Simulation summary

At the DFT-r2SCAN level, P solute at the Σ9 (221)[1-10] STGB in fcc Ir (interstitial segregant, 4.51 atoms/nm² of boundary) shows a shortest P–Ir interatomic distance of 2.25 Å, a shortest P–P interatomic distance of 2.72 Å, a Q_Bader of solute P of 0.35 e and a GB expansion along the plane normal, referenced to the clean GB of 0.36 Å.